Calculations on a Cl substitutional on S in rhombohedral nickel subsulphide (7.14% Cl doping, -3% biaxial strain in the (0001) plane) with LDA yield a DOS within ~0.4 eV of EF of 0.528 states/eV per atom.
Calculations on a neutral Pt vacancy in PtCuAl3 (space group P3m1) (under +2% of biaxial strain in the (0001) plane, 45-atom cell) with r2SCAN (remark: doubtful) yield a DOS within ~0.4 eV of EF of 0.207 states/eV per atom.
With PBEsol, we obtain for ThCr4Al8 (space group I4/mmm, #139) a DOS within ~0.4 eV of EF of 0.784 states/eV per atom, a degree of spin polarisation around EF of -4.30 % and a largest local spin magnetic moment μ_spin of 0.352 μB.
Calculations on Hf5CN4 (space group I4/m, #87) with PW91 yield a DOS within ~0.4 eV of EF of 0.273 states/eV per atom.
Calculations on a neutral vacancy on the Si sublattice (next to 3 C) in Si2CGe (space group P3m1, #156) (calculated in a cell of 32 atoms) with PBE (remark: doubtful) yield a DOS within ~0.4 eV of EF of 0.146 states/eV per atom.
Calculations on a Sb substitutional on Te in TaMoSe3Te (space group P3m1, #156) (1 out of 4) with rev-vdW-DF2 yield a DOS within ~0.4 eV of EF of 0.401 states/eV per atom.
With PBE+D3(BJ), we obtain for MoReS4 (space group Pmmn) a DOS within ~0.4 eV of EF of 0.409 states/eV per atom, an arithmetic mean of the Voigt and Reuss shear moduli of 41.68 GPa and a polycrystalline Young's modulus (Hill) of 100.1 GPa.
Calculations on a neutral vacancy on the Nb sublattice (5-fold site) in Nb3MoCN2 (space group I4mm, #107) (calculated in a cell of 35 atoms) with LDA yield a DOS within ~0.4 eV of EF of 0.526 states/eV per atom.
Calculations on neutral B in an interstitial position in MoPt2Si3 (space group Pmc21, #26) (calculated in a cell of 24 atoms) with vdW-DF-cx yield a DOS within ~0.4 eV of EF of 0.306 states/eV per atom.
Calculations on S substituting for C in Hf2CO (space group R-3m) (25% S) with r2SCAN yield a DOS within ~0.4 eV of EF of 0.297 states/eV per atom.
Calculations on TiNi5 (space group F-43m, #216) with WC yield a DOS within ~0.4 eV of EF of 1.062 states/eV per atom.
Calculations on Ag4CaCdN2I2 (space group I4/mmm, #139) with PBEsol yield a DOS within ~0.4 eV of EF of 0.032 states/eV per atom, an arithmetic mean of the Voigt and Reuss shear moduli of 22.19 GPa, a polycrystalline Young's modulus (Hill) of 61.00 GPa and a highest zone-center phonon frequency of the computed cell of 423.9 1/cm.
With AM05, we obtain for an Au substitutional on Ag in CoAgAl2 (space group P4/mmm, #123) (biaxially strained by -3% in the ordered crystal's own (001) plane, 1 out of 8) a DOS within ~0.4 eV of EF of 0.450 states/eV per atom, a M_tot per cell of 0.013 μB and a largest local spin magnetic moment μ_spin of 0.004 μB.
Calculations on a W substitutional on vanadium in V2NbC3 (space group P-3m1, #164) (x_W = 25%) with PBEsol yield a DOS within ~0.4 eV of EF of 0.488 states/eV per atom.
With r2SCAN+rVV10, we obtain for a S substitutional on P in B3N2P (space group P3m1, #156) (1 out of 4) a DOS within ~0.4 eV of EF of 0.085 states/eV per atom.
With PBE, we obtain for SrNb3O6 (space group R3m) a DOS within ~0.4 eV of EF of 0.443 states/eV per atom.
With r2SCAN+rVV10, we obtain for a neutral vacancy on the Ti sublattice in Hf2TiC3 (space group P-3m1, #164) (calculated in a cell of 24 atoms) a DOS within ~0.4 eV of EF of 0.266 states/eV per atom.
Calculations on a NiAs-type titanium monoarsenide(11-20) slab (9.0 Å slab) with LDA yield a DOS within ~0.4 eV of EF of 0.807 states/eV per atom.
Calculations on YB6 (space group Pm-3m) with WC yield a DOS within ~0.4 eV of EF of 0.119 states/eV per atom.
With AM05, we obtain for AuZn (space group R-3m, #166) a DOS within ~0.4 eV of EF of 0.277 states/eV per atom.
Calculations on MnFe3Ni12 (space group P4/mmm, #123) with PBE yield a DOS within ~0.4 eV of EF of 0.773 states/eV per atom, a degree of spin polarisation around EF of -42.60 % and a largest local spin magnetic moment μ_spin of 3.328 μB.
With PBEsol, we obtain for an O substitutional on N (site 2 of 4) in TaNbN2 (space group Pmm2, #25) (1 out of 12) a DOS within ~0.4 eV of EF of 0.105 states/eV per atom.
Calculations on NbZrO4 (space group P-4m2, #115) with PBE (remark: doubtful) yield a DOS within ~0.4 eV of EF of 0.500 states/eV per atom.
Calculations on a Nb substitutional on Ti in TiMoSe4 (space group P-6m2, #187) (x_Nb = 25%) with GFN1-xTB (tight binding) (remark: doubtful: it relaxed to a cell whose proportions differ from the given one's by over 8%) yield a DOS within ~0.4 eV of EF of 0.580 states/eV per atom.